At the PBEsol on rescaled r²SCAN geometries level, an added carbon atom in amorphous Ta50Si20N30 (one cell, ground-state site, nearest neighbors Ta at 2.11, 2.11, 2.19, 2.25, 2.43 and 2.44 Å, without ZPE correction) (remark: not checked against measurements; a learned potential made the glass) shows a solution energy per atom at the lowest-energy site, referenced to diamond of -0.73 eV.